Simulation summary

Calculations on Fe at the Σ11 (113)[1-10] symmetric tilt grain boundary in fcc Cu (substituting on the most compressed Cu site, one solute atom per 0.85 nm²) with r²SCAN (remark: this method missed its lab check) yield a segregation energy from a substitutional site in bulk Cu (negative if bound) of -0.01 eV.